DFT results

compound; system; theory; remark; result
oxygen vacancy with added hydrogen near the interface between GeO2 and (001) germanium; 0.4 angstroms inside the GeO2 (amorphous) from interface 1; TASK; "one site in one model; the passivant doesn't stay bonded at the defect; the same calculation in HSE06 missed its lab check"; Et − Ev (+1/-1), Ge 0.55 eV
interstitial H near the Ge(001)/HfO2 interface; lower Ge(001)/HfO2 interface 2, 5.3 Å into the Ge, charge +1 bonded to 2 Ge, charge -1 bonded to 1 Ge; HISS; "one site in one model; a metastable level in HSE06; the same calculation in HSE06 missed its lab check"; Et − Ev (0/-1), Ge 0.51 eV
Ge vacancy near the SiO2/Ge(001) interface; depth 3.4 Å in Ge (interface 1), site coordinated by 4 Ge; HISS; "one site in one model; one charge is only metastable; a nearby site is lower; a lower state of another sort isn't counted; not converged with the cell's size; the same calculation in HSE06 missed its lab check"; Et − Ev (+1/0), Ge -0.12 eV
oxygen vacancy with added nitrogen near the interface between Al2O3 and (001) germanium; d = 0.4 Å from interface 1 (upper Ge(001)/a-Al2O3 interface) into amorphous Al2O3; TASK; "one site in one model; one charge is only metastable; the same calculation in HSE06 missed its lab check"; Et − Ev (+1/0), Ge -0.17 eV